gaseous TiCl3(AsH3), name: (arsine)trichlorotitanium
functional: ωB97M-V//ωB97X-D3(BJ)
remark: not checked against measurements
adiabatic electron affinity: 2.04 eV

4H-SiC (P63mc), interstitial Ni, 4H polytype, charge +1, spin 1/2, about Cs symmetry, nucleus: Si with 4 C at 1.85 to 2.00 Å and 1 Ni at 2.26 Å, 2.26 Å from the atom with the most spin
functional: HSE06
remark: the isotropic part lacks core polarization
²⁹Si isotropic hyperfine coupling constant: -1.10 MHz
²⁹Si dipolar hyperfine coupling T (A∥ = a_iso + 2T): -5.35 MHz

InGaZnO4 (amorphous, low density, 4.75 g/cm³), O atom (of a hydroxyl; neighbours Zn at 1.90 Å (which has 4 O), In at 2.15 Å (5 O); H at 0.989 Å; 0.99 Å from the defect) at interstitial H (charge -1; as a hydroxyl; nearest metals Zn at 2.6 Å, In at 2.8 Å, In at 2.8 Å, Zn at 2.9 Å and Zn at 3.1 Å)
functional: HSE06 on r2SCAN geometries
remark: such values missed their lab check; a learned potential made the glass; it may ionize in a larger cell; metals trap two of the electrons, and in HSE06 such forms are almost never as stable as charge +1; the sign means little, as η is near 1
nuclear quadrupole coupling constant C_Q of ¹⁷O: 5.47 MHz
EFG asymmetry parameter η: 0.91

amorphous gallium zinc oxide with an atomic Ga:Zn ratio of 1:2, O atom (bonded to 2 Ga and 1 Zn; 2.74 Å from the defect) at interstitial H (charge -1; as H on metal; nearest metals Zn at 1.6 Å, Zn at 1.8 Å, Zn at 2.8 Å, Zn at 3.2 Å and Ga at 3.3 Å)
functional: LAK on r2SCAN geometries
remark: such values missed their lab check; a learned potential made the glass; usually not the lowest form at this charge; includes a lasting rearrangement of the glass
nuclear quadrupole coupling constant C_Q of ¹⁷O: 4.52 MHz

freestanding HfO2 membrane with (101) faces and 8 cation layers, derived from the polar oIII polymorph (Pca2_1), top and bottom surfaces each with 1 adsorbed HCl per 36 Å² cell, polar direction c
functional: PBEsol on r2SCAN+rVV10 geometries
remark: not checked against measurements; it may have no barrier to the lower form; sensitive to the arrangement of H; only metastable
vacuum level (VL) offset of the +P face with respect to the −P face: -2.08 eV

Cl adatom on the Al-terminated (110) surface of γ-TiAl
functional: RPBE//rev-vdW-DF2
remark: the same calculation in rev-vdW-DF2 missed its lab check
adsorption energy E_ads (negative = bound): -3.24 eV
reaction energy of formation from gaseous HCl and gaseous H2: -1.04 eV

α-cristobalite SiO2 (101) with a trimethylsiloxy grafting density of 2.4 nm⁻² and a surface OH density of 2.4 nm⁻², Si atom (in C3H9Si; bonded to 3 C, and to O of the surface) of the adsorbed product of the step O-H* + SiMe3(NMe2) → O-SiMe3* + HNMe2, surface coverage 0.61 nm⁻²
functional: PBEsol ΔSCF on r2SCAN+rVV10 geometries
remark: its lab check passed, but had no case like this; one of several forms of this termination; the product may have lower forms
BE(Si 2p3/2) relative to E_vac of the surface prior to adsorption (single-line experimental calibration): 105.59 eV
XPS chemical shift of Si 2p3/2 from the substrate component: -1.99 eV

CH4 adsorbed on the Si-terminated Mo5Si3(110) surface
functional: rev-vdW-DF2
remark: this method missed its lab check on binding energies
ΔG_ads (harmonic approximation, 200 °C, 10 Pa): 0.64 eV
ΔG_ads (harmonic approximation, 300 °C, 10 Pa): 0.79 eV
ΔG_ads (harmonic approximation, 400 °C, 10 Pa): 0.94 eV

single Ru atom on unsupported pristine trigonal-prismatic (1H) monolayer MoS2 at 6% equibiaxial tensile strain, at its most stable site
functional: r2SCAN+rVV10
atom–sheet distance, measured from the sheet's mid-plane: 0.00 Å
Ru Bader charge: 0.32 e
μ_Ru (Hirshfeld): 0.00 μB
net spin magnetization: 0 μB
distance of closest approach between Ru and S atoms: 2.31 Å
distance of closest approach between Ru and Mo atoms: 2.36 Å

Mo (Im-3m), Mn on Mo's site next to a vacancy of Mo, in the lowest form on its migration path
functional: r2SCAN
remark: a rival form or path lies close; the same calculation in PBEsol missed its lab check
lowest principal elastic dipole moment (positive sign: defect expands the lattice): -12.6 eV
median of the three elastic dipole tensor eigenvalues (positive when the crystal tends to expand): -11.7 eV
maximum eigenvalue of the elastic dipole tensor Pij (positive = expansive): -11.7 eV

the reactant complex of the gas-phase protolysis AlH(CH3)2 + CH3OH → AlH(CH3O)(CH3) + CH4, singlet
functional: ωB97X-D3(BJ)
scissile Al–C bond distance: 1.97 Å
Mayer bond order for the aluminum–carbon bond that undergoes cleavage in the reaction: 1.03
scissile H–O bond distance: 0.97 Å
Mayer bond order for the hydrogen–oxygen bond that undergoes cleavage in the reaction: 0.94
Al-O bond distance (bond that forms during the reaction): 2.01 Å
aluminum-oxygen bond order from Mayer analysis for the bond that the reaction forms: 0.41

gaseous RhMeCl⁻, triplet, anion of: chloro(methyl)rhodium
functional: ωB97M-V//ωB97X-D3(BJ)
remark: the singlet is spin-contaminated, so the true gap is probably about twice this
ΔE(triplet → singlet) excluding zero-point energy: 0.29 eV

bare W(110), H2 adsorbed on a full inhibitor layer of benzaldehyde (bound by benzaldehyde → C7H5O* + ½ H2; 2.0 per nm²), 1.48 nm² cell
functional: transition-state theory on r2SCAN+rVV10
remark: this method missed its lab check on layers' densities and losses
Ea(molecular desorption, 250 °C) in the Arrhenius rate law: 0.03 eV
log10(ν_des / s⁻¹) for desorption of the intact molecule at 250 °C: 12.9
log10 of the molecular desorption rate constant in s⁻¹ at 150 °C: 12.5
log10 of the molecular desorption rate constant in s⁻¹ at 250 °C: 12.6
log10 of the molecular desorption rate constant in s⁻¹ at 350 °C: 12.6
log10 of the molecular desorption rate constant in s⁻¹ at 450 °C: 12.6

gaseous OsOF2⁺, doublet, cation of: difluorooxoosmium
functional: B2GP-PLYP-D3(BJ)//ωB97X-D3(BJ)
electronic spin-state splitting E_quartet − E_doublet: 0.49 eV

TiN(001)/m-HfO2(010)/TiN(001) stack, added N atom (bonded to 4 Hf at 2.09 to 2.33 Å; 4.3 Å into the monoclinic HfO2(010) from the electrode's outer plane) at N on O's site (4.3 Å into the monoclinic HfO2(010) from the electrode's outer plane) in a stack
functional: LAK ΔSCF on r2SCAN geometries
remark: atoms' shifts narrowly missed their lab check; one small model of the interface; the stack has a lower, rebuilt form; includes a wider rearrangement of the stack
N 1s XPS peak position in binding energy (EF = 0, calibrated to one measured peak): 396.59 eV
N 1s BE shift vs. the mean BE inside the defect-free electrode: -0.37 eV

Zn2SnO4 (P4122), Sb_{Zn}, 4c site, 4-fold coordinated by oxygen, average site–O distance 1.99 Å
functional: DD-RSH-CAM
Sb–O nearest-neighbour bond length for charge +3: 1.86 Å
displacement of Sb from the lattice site in charge state +3: 0.01 Å
Sb–O nearest-neighbour bond length for charge +1: 2.06 Å
displacement of Sb from the lattice site in charge state +1: 0.02 Å

surface reaction CH3C(CH)O_ads → CH3C(C)O_ads + H_ads on single-crystal Cu(111)
functional: rev-vdW-DF2
remark: not checked against measurements
ΔE_rxn (species adsorbed separately): 0.83 eV

acid dissociation [SbCl(OH)5]⁻ ⇌ [SbOCl(OH)4]²⁻ + H⁺ in aqueous solution
functional: r2SCAN-D4/SMD//B3LYP-D4 with 12 explicit outer waters
remark: the same calculation in ωB97M-V/SMD missed its lab check; the method's mean absolute error on like measurements is 2.6 log units
pK_a at 25 °C: 10.4

Mo(NH3)F4* → MoF4* + NH3* on the Mo/N-terminated β-Mo2N(001) surface
functional: harmonic transition-state theory on r2SCAN+rVV10//rev-vdW-DF2
remark: the same calculation in rev-vdW-DF2 missed its lab check on barriers; may include the slab's own magnetism; the program warned about an electronic state; the barrier may be too low, as DFT didn't follow the whole path
lg(k_rev/s⁻¹) at 300 °C, site-normalised, unit coverages: 2.7

bare α-Al2O3(0001), C atom (bonded to 3 H and N; C-N 1.45 Å) of intact adsorbed ZrCp(NMe2)3, coverage 0.73 per nm²
functional: r2SCAN on r2SCAN+rVV10 geometries
remark: partly dissociated, with a bond stretched by over 18%; at best metastable, as a reacted form is lower
net Bader charge of the carbon atom in the ground state: 0.33 e
q_Bader(C) with the core hole (hole charge included): -0.76 e
extra electrons in the adsorbate's Bader volumes with the core hole relative to the ground state (overestimate of charge transfer): 0.16

surface reaction CH3NC(CH3)O_ads → CH3C(O)NCH2_ads + H_ads on single-crystal Ni(111)
functional: r2SCAN+rVV10//rev-vdW-DF2
remark: not checked against measurements
ΔE_rxn (species adsorbed separately): -0.07 eV

gaseous FeBr2(CO)⁻, quartet, anion of: dibromo(carbonyl)iron
functional: ωB97X-D3(BJ)
iron–bromine distance (centre to ligand): 2.421 Å
Fe–C separation: 1.813 Å
∠Br–Fe–Br: 126 deg
Br–Fe–C angle: 117 deg

a-In–Ga–Zn–O with cation ratio In:Ga:Zn = 5:1:3, Ga atom (bonded to 5 O at 1.84 to 2.06 Å), defect-free, melt-quenched sample 4
functional: LAK on r2SCAN geometries
remark: such values missed their lab check; a learned potential made the glass
NQCC C_Q for Ga-71: -14.6 MHz

Si(100)-(2×1), with one Cl on each dimer atom, Si atom (in SiH3; bonded to 3 H, and to Si of the surface) of reacted Si2H6 (split into ClH3Si (with Cl from the slab, with no bond to the surface) and SiH3 (on Si)), coverage 0.85 per nm²
functional: HSE06 ΔSCF on r2SCAN+rVV10 geometries
remark: its lab check passed, but had no case like this; other products may be lower
BE(Si 2p3/2) relative to E_vac of the surface prior to adsorption (single-line experimental calibration): 105.38 eV
XPS chemical shift of Si 2p3/2 from the substrate component: 0.31 eV